Calculated properties

When C8H16O4 [I4] is calculated with r²SCAN+SOC, the energy separation of the spin-split valence bands is 0.00 meV and the magnitude of the conduction-band spin splitting is 0.00 meV. When α-CsSO2F is calculated with r²SCAN+SOC, the energy separation of the spin-split valence bands is 0.00 meV, the valence-band spin-splitting constant is 0.00 eV Å, the magnitude of the conduction-band spin splitting is 0.00 meV and the SOC-induced spin-splitting parameter α (conduction band) is 0.00 eV Å. We ran r²SCAN+SOC on C17H18N4S [P-1, no. 2] and found that its energy separation of the spin-split valence bands is 0.00 meV, its valence-band spin-splitting constant is 0.00 eV Å, its magnitude of the conduction-band spin splitting is 0.00 meV and its SOC-induced spin-splitting parameter α (conduction band) is 0.00 eV Å. When PbPtO2 [Imma, no. 74] is calculated with r²SCAN+SOC, the energy separation of the spin-split valence bands is 0.00 meV, the valence-band spin-splitting constant is 0.00 eV Å, the magnitude of the conduction-band spin splitting is 0.00 meV and the SOC-induced spin-splitting parameter α (conduction band) is 0.00 eV Å. We ran r²SCAN+SOC on Cs2K3CuSb2 [R-3m] and found that its energy separation of the spin-split valence bands is 0.00 meV, its valence-band spin-splitting constant is 0.00 eV Å, its magnitude of the conduction-band spin splitting is 0.00 meV and its SOC-induced spin-splitting parameter α (conduction band) is 0.00 eV Å. When AgScSnS4 [Imma, no. 74] is calculated with r²SCAN+SOC, the energy separation of the spin-split valence bands is 0.00 meV, the valence-band spin-splitting constant is 0.00 eV Å, the magnitude of the conduction-band spin splitting is 0.00 meV and the SOC-induced spin-splitting parameter α (conduction band) is 0.00 eV Å. When YCu2InO4 [P-3m1, no. 164] is calculated with r²SCAN+SOC, the energy separation of the spin-split valence bands is 0.00 meV, the valence-band spin-splitting constant is 0.00 eV Å, the magnitude of the conduction-band spin splitting is 0.00 meV and the SOC-induced spin-splitting parameter α (conduction band) is 0.00 eV Å. When C25H31O2Rh [P1, no. 1] is calculated with r²SCAN+SOC, the energy separation of the spin-split valence bands is 14 meV and the magnitude of the conduction-band spin splitting is 0.00 meV. We ran r²SCAN+SOC on SrGe2O5 [Cmce, no. 64] and found that its energy separation of the spin-split valence bands is 0.00 meV, its valence-band spin-splitting constant is 0.00 eV Å, its magnitude of the conduction-band spin splitting is 0.00 meV and its SOC-induced spin-splitting parameter α (conduction band) is 0.00 eV Å. When C10H6Br2O2S3 [P-1, no. 2] is calculated with r²SCAN+SOC, the energy separation of the spin-split valence bands is 0.00 meV, the valence-band spin-splitting constant is 0.00 eV Å, the magnitude of the conduction-band spin splitting is 0.00 meV and the SOC-induced spin-splitting parameter α (conduction band) is 0.00 eV Å. We ran r²SCAN+SOC on Sr2CaBi2 [P-3m1, no. 164] and found that its energy separation of the spin-split valence bands is 0.00 meV, its valence-band spin-splitting constant is 0.00 eV Å, its magnitude of the conduction-band spin splitting is 0.00 meV and its SOC-induced spin-splitting parameter α (conduction band) is 0.00 eV Å. When CsP2AtO8 [C2/m, no. 12] is calculated with r²SCAN+SOC, the energy separation of the spin-split valence bands is 0.00 meV, the valence-band spin-splitting constant is 0.00 eV Å, the magnitude of the conduction-band spin splitting is 0.00 meV and the SOC-induced spin-splitting parameter α (conduction band) is 0.00 eV Å. We ran r²SCAN+SOC on Ca6N2Te3 [I4/mmm, no. 139] and found that its energy separation of the spin-split valence bands is 0.00 meV, its valence-band spin-splitting constant is 0.00 eV Å, its magnitude of the conduction-band spin splitting is 0.00 meV and its SOC-induced spin-splitting parameter α (conduction band) is 0.00 eV Å. When TaOSe [P21/c, no. 14] is calculated with r²SCAN+SOC, the energy separation of the spin-split valence bands is 0.00 meV, the valence-band spin-splitting constant is 0.00 eV Å, the magnitude of the conduction-band spin splitting is 0.00 meV and the SOC-induced spin-splitting parameter α (conduction band) is 0.00 eV Å. We ran r²SCAN+SOC on Rb2KInCl4 [P2/m, no. 10] and found that its energy separation of the spin-split valence bands is 0.00 meV, its valence-band spin-splitting constant is 0.00 eV Å, its magnitude of the conduction-band spin splitting is 0.00 meV and its SOC-induced spin-splitting parameter α (conduction band) is 0.00 eV Å. We ran r²SCAN+SOC on TlCaSeBr [R3m, no. 160] and found that its energy separation of the spin-split valence bands is 8 meV, its valence-band spin-splitting constant is 0.16 eV Å and its magnitude of the conduction-band spin splitting is 590 meV. When ordered Ba0.75Ca0.25Se [Cmmm, no. 65] is calculated with r²SCAN+SOC, the energy separation of the spin-split valence bands is 0.00 meV, the valence-band spin-splitting constant is 0.00 eV Å, the magnitude of the conduction-band spin splitting is 0.00 meV and the SOC-induced spin-splitting parameter α (conduction band) is 0.00 eV Å. When ordered Cs0.5Rb0.125K0.375Cl [R-3m, no. 166] is calculated with r²SCAN+SOC, the energy separation of the spin-split valence bands is 0.00 meV, the valence-band spin-splitting constant is 0.00 eV Å, the magnitude of the conduction-band spin splitting is 0.00 meV and the SOC-induced spin-splitting parameter α (conduction band) is 0.00 eV Å. We ran r²SCAN+SOC on K2Sn(NH2)6 [R-3, no. 148] and found that its energy separation of the spin-split valence bands is 0.00 meV, its valence-band spin-splitting constant is 0.00 eV Å, its magnitude of the conduction-band spin splitting is 0.00 meV and its SOC-induced spin-splitting parameter α (conduction band) is 0.00 eV Å. When Cs2K3H5 [C2/m] is calculated with r²SCAN+SOC, the energy separation of the spin-split valence bands is 0.00 meV, the valence-band spin-splitting constant is 0.00 eV Å, the magnitude of the conduction-band spin splitting is 0.00 meV and the SOC-induced spin-splitting parameter α (conduction band) is 0.00 eV Å. We ran r²SCAN+SOC on C8H9NS [P21/c, no. 14] and found that its energy separation of the spin-split valence bands is 0.00 meV, its valence-band spin-splitting constant is 0.00 eV Å, its magnitude of the conduction-band spin splitting is 0.00 meV and its SOC-induced spin-splitting parameter α (conduction band) is 0.00 eV Å. We ran r²SCAN+SOC on CuNbF6 [R-3, no. 148] and found that its energy separation of the spin-split valence bands is 0.00 meV, its valence-band spin-splitting constant is 0.00 eV Å, its magnitude of the conduction-band spin splitting is 0.00 meV and its SOC-induced spin-splitting parameter α (conduction band) is 0.00 eV Å. We ran r²SCAN+SOC on C7H8Br2 [P-1, no. 2] and found that its energy separation of the spin-split valence bands is 0.00 meV, its valence-band spin-splitting constant is 0.00 eV Å, its magnitude of the conduction-band spin splitting is 0.00 meV and its SOC-induced spin-splitting parameter α (conduction band) is 0.00 eV Å. We ran r²SCAN+SOC on NiHf2S4 [Cm, no. 8] and found that its energy separation of the spin-split valence bands is 0.00 meV, its valence-band spin-splitting constant is 0.05 eV Å, its magnitude of the conduction-band spin splitting is 12 meV and its SOC-induced spin-splitting parameter α (conduction band) is 0.09 eV Å. When SrCaHgP2 [Cmc21, no. 36] is calculated with r²SCAN+SOC, the energy separation of the spin-split valence bands is 7 meV, the valence-band spin-splitting constant is 0.35 eV Å, the magnitude of the conduction-band spin splitting is 0.00 meV and the SOC-induced spin-splitting parameter α (conduction band) is 0.11 eV Å. When C14H12Br2N8O4Pd [P-1] is calculated with r²SCAN+SOC, the energy separation of the spin-split valence bands is 0.00 meV, the valence-band spin-splitting constant is 0.00 eV Å, the magnitude of the conduction-band spin splitting is 0.00 meV and the SOC-induced spin-splitting parameter α (conduction band) is 0.00 eV Å. We ran r²SCAN+SOC on C8H6Br4 [P-1, no. 2] and found that its energy separation of the spin-split valence bands is 0.00 meV, its valence-band spin-splitting constant is 0.00 eV Å, its magnitude of the conduction-band spin splitting is 0.00 meV and its SOC-induced spin-splitting parameter α (conduction band) is 0.00 eV Å. When NaAsTeO5 [P-1, no. 2] is calculated with r²SCAN+SOC, the energy separation of the spin-split valence bands is 0.00 meV, the valence-band spin-splitting constant is 0.00 eV Å, the magnitude of the conduction-band spin splitting is 0.00 meV and the SOC-induced spin-splitting parameter α (conduction band) is 0.00 eV Å. When SrBePaN3 [P21/m, no. 11] is calculated with r²SCAN+SOC, the energy separation of the spin-split valence bands is 0.00 meV, the valence-band spin-splitting constant is 0.00 eV Å, the magnitude of the conduction-band spin splitting is 0.00 meV and the SOC-induced spin-splitting parameter α (conduction band) is 0.00 eV Å. We ran r²SCAN+SOC on C16H11ClN2O4 [P-1, no. 2] and found that its energy separation of the spin-split valence bands is 0.00 meV, its valence-band spin-splitting constant is 0.00 eV Å, its magnitude of the conduction-band spin splitting is 0.00 meV and its SOC-induced spin-splitting parameter α (conduction band) is 0.00 eV Å. We ran r²SCAN+SOC on C17H11ClO2 [P21, no. 4] and found that its energy separation of the spin-split valence bands is 1 meV and its magnitude of the conduction-band spin splitting is 0.00 meV. We ran r²SCAN+SOC on KZnScF6 [Imma, no. 74] and found that its energy separation of the spin-split valence bands is 0.00 meV, its valence-band spin-splitting constant is 0.00 eV Å, its magnitude of the conduction-band spin splitting is 0.00 meV and its SOC-induced spin-splitting parameter α (conduction band) is 0.00 eV Å.